First-principles data

We ran PBEsol on Co3Ni3Cu2 [Pmn2_1, no. 31] (sheared by +0.75% between the [010] and [100] axes) and found that its magnetic moment is 0.82 μB per atom. We ran r2SCAN on Ba2Fe2O5 [P4/mmm, no. 123] (up-up-down-down spin configuration) and found that its magnetic moment is 0.00 μB per atom. We ran WC on InMnGe [P4/nmm, no. 129] and found that its magnetic moment is 0.78 μB per atom. We ran r2SCAN on Fe6Co [R-3m, no. 166] (at 3 GPa) and found that its magnetic moment is 2.50 μB per atom. When VNiBi [P6_3/mmc, no. 194] is calculated with r2SCAN (remark: not the ground state), the magnetic moment is 0.98 μB per atom. When CrPt4RhP [P4/mmm, no. 123] is calculated with AM05, the magnetic moment is 0.36 μB per atom. We ran HSE06 on Dy2CuGa [P4/mmm, no. 123] (uniaxial strain ε = -1.5% along [001]) (remark: not the ground state) and found that its magnetic moment is 2.61 μB per atom. We ran AM05 on Fe3Co5Pd2 [P3m1, no. 156] and found that its magnetic moment is 1.69 μB per atom. We ran rMGGAC on KCoBr3 [P6_3/mmc, no. 194] (ferromagnetically ordered) and found that its magnetic moment is 0.60 μB per atom. When GdSn3 [P4/mmm, no. 123] (-1.5% strain along the [110] axis, no transverse cell relaxation) is calculated with HSE06, the magnetic moment is 0.00 μB per atom. When Fe3CoPdMn [P3m1] is calculated with PBEsol, the magnetic moment is 2.07 μB per atom. We ran rev-vdW-DF2 on VSn3Se8 [P-3m1] (-2.25% biaxial strain in the (0001) plane, other dimensions held) and found that its magnetic moment is 0.09 μB per atom. When Fe2Ga2S5 [P-3m1, no. 164] is calculated with PBEsol+SOC (remark: not the ground state), the magnetic moment is 0.82 μB per atom. We ran r2SCAN on Co11Si5 [Pm-3m] and found that its magnetic moment is 0.86 μB per atom. We ran LDA on VGaF3 [Pm-3m, no. 221] and found that its magnetic moment is 0.00 μB per atom. When Ta3FePt [Cmme, no. 67] (same cell size and shape as Ta3FeNi) is calculated with HSE06, the magnetic moment is 0.42 μB per atom. When Fe5Te8 [C2/m, no. 12] (same cell size and shape as V5Te8) is calculated with r2SCAN, the magnetic moment is 0.89 μB per atom. When Hf2TiCrN4 [Pmm2] (+1.6% biaxial strain in the (100) plane) is calculated with r2SCAN, the magnetic moment is 0.29 μB per atom. When TiAg2Al [P4/mmm] is calculated with LDA, the magnetic moment is 0.00 μB per atom. When YTiTa2O8 [P2, no. 3] is calculated with SCAN+rVV10, the magnetic moment is 0.08 μB per atom. When DyAgSe2 [R-3m, no. 166] is calculated with HSE06, the magnetic moment is 1.25 μB per atom. We ran v2-sregTM on Mn2CrIr2CuGa2 [P-4m2, no. 115] (remark: doubtful) and found that its magnetic moment is 0.60 μB per atom. We ran PBEsol on FeRh6Pd [Pmm2, no. 25] (remark: not the ground state) and found that its magnetic moment is 0.46 μB per atom. When Co4CuIn [F-43m, no. 216] (parallel spin alignment) is calculated with r2SCAN, the magnetic moment is 1.18 μB per atom.